Calculated properties

Crystal  Symmetry  Method  Mean plasma frequency [eV]
hexagonal Ru₃YB₂  P6/mmm  r²SCAN+rVV10, from the Fermi surface  4.48
Mg2Ti3N5  R-3m  r²SCAN, from the Fermi surface  2.92
Nb7O12F9  R3  r²SCAN+rVV10, from the Fermi surface  1.21
Mo2N  I41/amd  r²SCAN, from the Fermi surface  5.24
orthorhombic Au₂Ta  Cmcm  r²SCAN+rVV10, from the Fermi surface  3.94
rhombohedral ordered Ga₀.₂Al₀.₈  R-3m  r²SCAN, from the Fermi surface  10.63
monoclinic Zr₄Hf₂CsAs₄Te₄  P2/m  r²SCAN, from the Fermi surface  2.70
BiSb  Fm-3m  r²SCAN+rVV10, from the Fermi surface  5.33
orthorhombic PdCs₄  Cmcm  r²SCAN+rVV10, from the Fermi surface  1.89
monoclinic Sb₃Se₄  C2/m  r²SCAN+rVV10, from the Fermi surface  2.24
BeTa4Te4  Pbam  r²SCAN, from the Fermi surface  2.11
trigonal AlS₂  P-3m1  r²SCAN, from the Fermi surface  4.84
orthorhombic Zn₃Au₂  Fdd2  r²SCAN+rVV10, from the Fermi surface  6.06
D03 W₃Ta  -  r²SCAN, from the Fermi surface  6.95
orthorhombic ordered AuCd₀.₇₅Zn₀.₂₅  Pmma  r²SCAN, from the Fermi surface  8.02
Sc2SbTe  P63/mmc  r²SCAN+rVV10, from the Fermi surface  3.20
cubic TlOsPr₄  F-43m  r²SCAN, from the Fermi surface  1.72
tetragonal RuMg₂Y₂  I4/mmm  r²SCAN+rVV10, from the Fermi surface  4.46
orthorhombic NiVH₃  Cmcm  r²SCAN, from the Fermi surface  1.80
tetragonal Rh₂CsP₂  I4/mmm  r²SCAN, from the Fermi surface  3.38
cubic SnCoW  F-43m  r²SCAN, from the Fermi surface  2.91
tetragonal Au₅LiSi  P4/mmm  r²SCAN, from the Fermi surface  7.00
cubic Be₂AuCu  Fm-3m  r²SCAN, from the Fermi surface  9.38
orthorhombic GeTaS₃  Pnma  r²SCAN, from the Fermi surface  2.26
trigonal Ta₂TiS₆  P-31m  r²SCAN+rVV10, from the Fermi surface  3.89
orthorhombic Y₃Te₂Se₂  Cmmm  r²SCAN+rVV10, from the Fermi surface  3.32
Sc4BiS2  Cmcm  r²SCAN, from the Fermi surface  2.10
PaRuGe  Pnma  r²SCAN, from the Fermi surface  1.72
trigonal PdCs₆H₂  P-3m1  r²SCAN+rVV10, from the Fermi surface  1.99
tetragonal BiThSb  I4/mmm  r²SCAN+rVV10, from the Fermi surface  4.45
hexagonal Sn₃PdTc₂Pa₃  P-62m  r²SCAN, from the Fermi surface  1.98
tetragonal PdSc₄  I4/mmm  r²SCAN+rVV10, from the Fermi surface  2.60